{"compound": "cubic cesium auride", "space_group": "Pm-3m, No. 221", "system": "-2.25% uniaxial strain along [111]", "method": "GGA-PBEsol", "reciprocal of the direction-averaged inverse hole effective mass [m0]": 0.100}
{"compound": "tetragonal Pt2GeSi", "space_group": "P4/mmm, No. 123", "system": "at 8 GPa", "method": "revTPSS", "DOS within ~0.2 eV of E_F [states/eV per atom]": 0.412, "⟨v_F⟩ [10⁵ m/s]": 7.414}
{"compound": "B2 rhodium aluminide", "method": "r²SCAN", "V/N [Å³/atom]": 13.2}
{"compound": "delafossite CuTaN2", "space_group": "R-3m", "method": "GGA-PBE", "reciprocal of the direction-averaged inverse hole effective mass [m0]": 0.340}
{"compound": "spinel tricobalt tetrasulfide", "system": "+1.5% biaxial strain in the (001) plane", "method": "GGA-PBE", "volumetric mass density [g/cc]": 4.956, "average nearest-neighbor distance ⟨d_NN⟩ [angstrom]": 2.180, "shortest S–X distance (X in the first shell) [angstrom]": 2.148, "largest S–ligand distance in the first coordination shell [angstrom]": 2.275, "(001) out-of-plane strain [%]": -1.571, "lab value": "unstrained Co3S4 (linnaeite, Fd-3m): density 4.88 g/cm³ (calculated from X-ray cell)"}
{"compound": "KMnVF6", "space_group": "Imma", "method": "PBE+U", "heat of formation [eV/atom]": -3.12}
{"compound": "PtS2", "space_group": "P-3m1", "method": "optB88-vdW", "remark": "doubtful: it relaxed to a cell whose proportions differ from the given one's by over 8%", "C33 [GPa]": 29.82, "C44 [GPa]": 24.83, "Poisson's ratio (Voigt–Reuss–Hill average)": 0.221}
{"compound": "trigonal Zr2InSe3", "space_group": "P-3m1, No. 164", "method": "PET-OMat-S (machine-learned potential)", "heat of formation [eV/atom]": -1.01}
{"compound": "MoGaAs", "space_group": "I4mm", "system": "-1.6% biaxial strain in the (110) plane", "method": "GGA-PBEsol", "a [angstrom]": 3.263, "cell parameter along the c axis [angstrom]": 8.198, "volumetric mass density [g/cc]": 9.155, "average nearest-neighbor distance ⟨d_NN⟩ [angstrom]": 2.615, "shortest Mo–X distance (X in the first shell) [angstrom]": 2.596, "largest Mo–ligand distance in the first coordination shell [angstrom]": 3.263}
{"compound": "tetragonal ScInAl2N4", "space_group": "I-4, No. 82", "system": "-3% biaxial strain in the (001) plane, other dimensions held", "method": "GGA-PBEsol", "total energy per atom referenced to zero strain [meV per atom]": 28.28, "average in-plane stress (tensile positive) [GPa]": -12.65}
{"compound": "SrZrO3", "space_group": "Pnma", "system": "+0.75% biaxial strain in the (001) plane", "method": "HSE06@PBE", "computed energy band gap [eV]": 5.71}
{"compound": "cubic Cu3PdN", "space_group": "Pm-3m, No. 221", "system": "+1.5% biaxial strain in the (110) plane", "method": "GGA-PBE", "volumetric mass density [g/cc]": 8.648, "average nearest-neighbor distance ⟨d_NN⟩ [angstrom]": 2.104, "shortest N–X distance (X in the first shell) [angstrom]": 1.945, "largest N–ligand distance in the first coordination shell [angstrom]": 1.974, "(110) out-of-plane strain [%]": -1.466}